According to OFR2, SrMg3Pd2 [P6/mmm, hexagonal] has a density of states within about 0.2 eV of the Fermi energy of 0.424 states/eV per atom. At the DFT (PBEsol) level, Cu3AlS4 [I-42m, tetragonal] (+2.25% uniaxial strain along [001], other dimensions held) shows a density of states within about 0.2 eV of the Fermi energy of 0.675 states/eV per atom, an E_strained − E_unstrained of 3.221 meV atom⁻¹ and a uniaxial tensile stress (negative in compression) of 2.609 GPa. According to rev-vdW-DF2, Si4GeSn3 [Pmm2] (at 2 GPa) has a density of states within about 0.2 eV of the Fermi energy of 0.046 states/eV per atom. According to r2SCAN meta-GGA, IrCuGa4 [P4/mmm, tetragonal] has a density of states within about 0.2 eV of the Fermi energy of 0.438 states/eV per atom, an isotropically averaged Drude plasma energy of 7.238 eV, an unscreened plasma energy in the basal plane of 7.436 eV, a free-carrier plasma energy in the c direction of 6.825 eV, a directionally averaged resistivity–mean free path product of 8.865 10⁻¹⁶ Ω m² and a resistivity–mean free path product in the basal plane of 8.521 10⁻¹⁶ Ω m². At the SG4 level, Ti2ZrVGe2 [P-4m2, tetragonal] (-1.5% biaxial strain in the (001) plane) shows a density of states within about 0.2 eV of the Fermi energy of 0.822 states/eV per atom, an E_strained − E_unstrained of 6.442 meV atom⁻¹ and a mean in-plane stress (negative in compression) of -4.237 GPa. At the PBEsol+U level, NdCoSi3 [I4mm, tetragonal] shows a density of states within about 0.2 eV of the Fermi energy of 0.371 states/eV per atom, a spin polarisation of the electronic states near the Fermi level of 9.55 % and a largest local spin magnetic moment μ_spin of 2.905 μ_B. At the DFT-LDA level, TaTi3C2N2 [P4/mmm, tetragonal] shows a density of states within about 0.2 eV of the Fermi energy of 0.359 states/eV per atom. According to r2SCAN meta-GGA, MoSiC2 [P63mc] has a density of states within about 0.2 eV of the Fermi energy of 0.310 states/eV per atom. At the HISS+SOC level, W2SiGe3 [Amm2, orthorhombic] shows a density of states within about 0.2 eV of the Fermi energy of 0.072 states/eV per atom. According to DFT (PBEsol), ZnSc2Hf [P4/mmm, tetragonal] has a density of states within about 0.2 eV of the Fermi energy of 1.033 states/eV per atom, an average band velocity magnitude at E_F of 2.259 10⁵ m/s, a Hill shear modulus of 43.23 GPa, a polycrystalline Young's modulus (Hill) of 109.9 GPa, an elastic modulus C11 of 128.3 GPa and an elastic modulus C12 of 48.80 GPa. At the DFT-LDA level, 1T-VTe2 [P-3m1, trigonal] shows a density of states within about 0.2 eV of the Fermi energy of 0.850 states/eV per atom, an average band velocity magnitude at E_F of 2.392 10⁵ m/s, a spin polarisation of the electronic states near the Fermi level of 17.17 % and a largest local spin magnetic moment μ_spin of 0.792 μ_B. According to optB88-vdW, LaGeS [P4/nmm, tetragonal] has a density of states within about 0.2 eV of the Fermi energy of 0.481 states/eV per atom. At the DFT-LDA level, PtCu3 [C2/m, monoclinic] (on the lattice of PtAu3) shows a density of states within about 0.2 eV of the Fermi energy of 0.446 states/eV per atom and an average band velocity magnitude at E_F of 5.884 10⁵ m/s. According to r2SCAN+rVV10+SOC, Hf3ZnAl2 [P4/mmm, tetragonal] has a density of states within about 0.2 eV of the Fermi energy of 0.757 states/eV per atom. According to AM05, TaMoIr2 [Cmmm, orthorhombic] has a density of states within about 0.2 eV of the Fermi energy of 0.746 states/eV per atom and an average band velocity magnitude at E_F of 5.279 10⁵ m/s. At the N12 level, HfCdZn4 [P4/mmm, tetragonal] shows a density of states within about 0.2 eV of the Fermi energy of 0.307 states/eV per atom. At the r2SCAN meta-GGA level, Sr2Cu [Pnnm, orthorhombic] (on the lattice of Sr2Au) shows a density of states within about 0.2 eV of the Fermi energy of 0.659 states/eV per atom. At the r2SCAN meta-GGA level, NiRhCu8 [P2/m] shows a density of states within about 0.2 eV of the Fermi energy of 0.508 states/eV per atom. According to r2SCAN meta-GGA, Nb2Pd [Fmmm] (-0.5% biaxial strain in the (100) plane) has a density of states within about 0.2 eV of the Fermi energy of 0.672 states/eV per atom, an average band velocity magnitude at E_F of 5.269 10⁵ m/s, an E_strained − E_unstrained of 0.424 meV atom⁻¹ and a mean in-plane stress (negative in compression) of -0.821 GPa. At the r2SCAN+SOC level, BaCdGaGe2 [I-4m2] shows a density of states within about 0.2 eV of the Fermi energy of 0.272 states/eV per atom. At the optB86b-vdW level, laitakarite (Bi4Se2S) shows a density of states within about 0.2 eV of the Fermi energy of 0.123 states/eV per atom. According to mBEEF, Cr2InB [P63/mmc] has a density of states within about 0.2 eV of the Fermi energy of 0.469 states/eV per atom, a spin polarisation of the electronic states near the Fermi level of 23.84 % and a largest local spin magnetic moment μ_spin of 1.572 μ_B. According to PBEsol+SOC, full-Heusler MnRh2Sb [Fm-3m, cubic] has a density of states within about 0.2 eV of the Fermi energy of 0.981 states/eV per atom, a largest local spin magnetic moment μ_spin of 3.780 μ_B and a maximum absolute m_orb over all atomic sites of 0.026 μ_B. At the WC level, PtPd2Li [P4/mmm] shows a density of states within about 0.2 eV of the Fermi energy of 0.802 states/eV per atom and an average band velocity magnitude at E_F of 3.764 10⁵ m/s.